Crystal & System & Method & Remark & Thermochemical reaction threshold ΔE(0 K) [eV] \\
\hline
electron-impact ion-pair formation from gas-phase WCl$_2$Br$_2$ giving WClBr$_2$⁺ and Cl⁻ & - & ωB97M-V//ωB97X-D3(BJ) & not checked against measurements; a ground state's spin is unsure & 8.40 \\
gas-phase dissociative ionization e⁻ + La(OMe) → La + OCH3⁺ (rearranged) + 2 e⁻ & - & PBE0-D3(BJ)//ωB97X-D3(BJ) & not checked against measurements; an atom's spin-orbit lowering may be too small & 12.09 \\
gas-phase ion-pair formation e⁻ + SiMe3(OiPr) → SiMe3⁺ + OiPr⁻ + e⁻ & - & ωB97M-V//ωB97X-D3(BJ) & not checked against measurements & 9.49 \\
gas-phase dissociative ionization e⁻ + Hhfac → hfac⁺ (rearranged) + H + 2 e⁻ & parent molecule: hexafluoroacetylacetone (enol), hfac: the neutral radical of the hexafluoroacetylacetonato ligand & B2GP-PLYP-D3(BJ)//ωB97X-D3(BJ) & this method's mean absolute error is over its lab check's limit & 14.22 \\
gas-phase EI fragmentation RuBr(CO)$_2$ + e⁻ → [Ru(CO)$_2$]⁺ + Br + 2e⁻ & - & ωB97M-V//ωB97X-D3(BJ) & not checked against measurements & 10.63 \\
the gas-phase dissociative electron attachment e⁻ + BF3(SMe2) → BF2(SMe2)⁻ (as loosely held pieces) + F & - & r²SCAN-D4//ωB97X-D3(BJ) & not checked against measurements & 6.45 \\
gas-phase dissociative ionization e⁻ + C2H3F → CHF=CH⁺ (rearranged) + H + 2 e⁻ & parent molecule: fluoroethylene & ωB97M-V//ωB97X-D3(BJ) & - & 13.44 \\
dissociative electron ionisation of isolated SnH(NH$_2$)$_2$ (products: SnH(NH$_2$), NH$_2$⁺, 2 e⁻) & - & CCSD(T)//ωB97X-D3(BJ) & not checked against measurements & 12.66 \\